Crystal, Space group, Case, Theory, Remark, Result
Zn4Cd3S6Se, R3m, -, PET-MAD-S 1.6 (machine-learned potential), -, VRH shear modulus G 22.89 GPa; VRH Young's modulus 61.35 GPa; stiffness matrix element C11 97.97 GPa; stiffness matrix element C12 45.61 GPa; stiffness matrix element C13 43.31 GPa; stiffness matrix element C33 117.4 GPa
In3Al2N5, Imm2, -, GGA-PBEsol, without LO-TO splitting, highest optical phonon frequency at Γ 703 1/cm
VPt2, Cmcm, -, r²SCAN, -, calculated Eg 0.00 eV
InLa2MgN, P4/mmm, -, SevenNet-l3i5 (machine-learned potential), -, VRH shear modulus G 27.87 GPa; VRH Young's modulus 73.92 GPa; stiffness matrix element C11 123.4 GPa; stiffness matrix element C12 48.73 GPa; stiffness matrix element C13 50.99 GPa; stiffness matrix element C33 94.67 GPa
Cd3IrAu2, P4/mmm, -, rMS-RPBEl, doubtful: it relaxed to a cell whose proportions differ from the given one's by over 8%, density of electronic states g(E) within roughly 0.2 eV on either side of the Fermi level 0.423 states/eV per atom
TiSc4O8, C2/m, -, r²SCAN, -, lattice parameter a 11.96 Å; unit cell dimension b 3.108 Å; c 10.13 Å; ρ_calc 3.735 g/cm³; mean NN distance 1.996 Å; angle between the a and c axes of the conventional cell 122.9 degrees
MoV2Si, P4_2/mmc, -, PET-OMAD-S (machine-learned potential), -, lowest ω_opt(Γ) (< 0 if imaginary) 187.0 1/cm
B5N2P2As, Cm, -, r²SCAN+SOC, -, electron effective mass 0.34 m_0
ZnMgSeTe, Cc, -, SCAN, doubtful: it includes the strain energy of another functional's geometry, ΔHf -0.90 eV atom⁻¹
InCu2TlCl6, R-3, -, GGA-PBEsol, -, electron effective mass 0.39 m_0
CaBaS4, P2/c, -, GGA-PBEsol, -, B0 43 GPa
CrNb5, Cmmm, external pressure of 15 GPa, GGA-PBEsol, without LO-TO splitting, highest optical phonon frequency at Γ 275 1/cm
GaTaSc, P4/nmm, -, SG4, -, cell volume per atom 19.0 Å^3/atom
BiGa2AgSe2, I-4m2, -, r²SCAN, -, ρ_calc 6.205 g/cm³; mean NN distance 2.563 Å; lattice parameter a 4.215 Å; c 18.50 Å; mean Bi-site bond distance (CN = 4) 2.679 Å
AgNi5, Cmmm, -, HSE, doubtful: the cell isn't fully relaxed, calculated Eg 0.00 eV
Ca4NaB3N6, Im-3m, -, rVV10, -, electron effective mass 0.40 m_0